DFT results

1. ScHf4N5 [R-3m], interstitial C: r2SCAN net cell magnetic moment change ΔM for one added C atom 0.00 μ_B
2. Zr3Zn2O [P4132], interstitial C: r2SCAN net cell magnetic moment change ΔM for one added C atom -0.98 μ_B
3. Ba4HfO6 [R-3c], interstitial C: r2SCAN net cell magnetic moment change ΔM for one added C atom 2 μ_B
4. PbZr3O [Cmcm, No. 63], C in an interstitial position: r2SCAN net cell magnetic moment change ΔM for one added C atom 0.00 μ_B
5. Pd13B2 [P-1, No. 2], C in an interstitial position: r2SCAN net cell magnetic moment change ΔM for one added C atom 0.00 μ_B